Simulation summary

- tetragonal Cu2MgIn2S5 in I-42d, No. 122: r²SCAN formation energy -0.84 eV per atom
- ZrTi2O6 in P-31m: r²SCAN bulk modulus 223 GPa
- tetragonal zinc aluminum telluride (ZnAl2Te4) in I-42m, No. 121, (1 0 3)-oriented surface: r2SCAN+rVV10 surface energy 0.49 J/m²
- tetragonal ZnGaAlS4 in I-4, No. 82: r²SCAN volume 20.9 Å³ per atom
- (1 1 0) zinc-blende aluminum antimonide surface: r2SCAN+rVV10 ionization energy 5.10 eV; vs experimental value: ionisation energy = 5.15 eV (single crystal, (110) face, photoelectric threshold)
- metamunirite (sodium metavanadate): the RPA on formation and cohesion (on r2SCAN's orbitals) formation energy by the RPA -2.38 eV per atom; vs experimental value: NaVO3 (phase not stated): formation enthalpy = -1145 kJ/mol (monoclinic)
- Ba6NpO8 in Fm-3m: r²SCAN (remark: the magnetic order is undecided) magnetic moment 0.00 μB per atom
- (11-20) hexagonal GdCd3 surface in P63/mmc, No. 194: r²SCAN surface energy 0.93 J/m²